Computed values

LDA on r²SCAN+rVV10 geometries run on polar Pca2_1 Hf₀.₅Zr₀.₅O₂(001) slab between the (110) faces of two tungsten electrodes shorted together, 8 cation planes thick, ordered alloy, bcc W strained to fit the film, abrupt single-domain model, polarization counted from cubic fluorite, with Nb in place of all the outermost cations and 1/2 O added for each outermost cation at its top interface, polarized away from the top interface (remark: not checked against measurements) finished: change in electron barrier height at the top interface relative to the stoichiometric interface = 0.12 eV
r²SCAN + spin-orbit coupling + Boltzmann transport with a constant relaxation time run on lutetium nickel arsenide LuNi₄As₂ (No. 136), geometry optimized at the r²SCAN level (remark: the same calculation in r2SCAN missed its lab check on Hall coefficients for a constant mean free path; the mean Hall coefficient's sign depends on the scattering that is assumed; so anisotropic that a polycrystal's value can lie far from the mean) finished: ordinary low-field Hall coefficient R_H for B ∥ a at 295 K (negative for electrons) = 1.30 ×10⁻¹⁰ m³/C, ordinary weak-field Hall coefficient at 295 K with the field along the c axis (negative for electron-like carriers) = 6.89 ×10⁻¹⁰ m³/C, 295 K ordinary Hall coeff. (low field, avg. over directions, − for electrons, + for holes) = 3.16 ×10⁻¹⁰ m³/C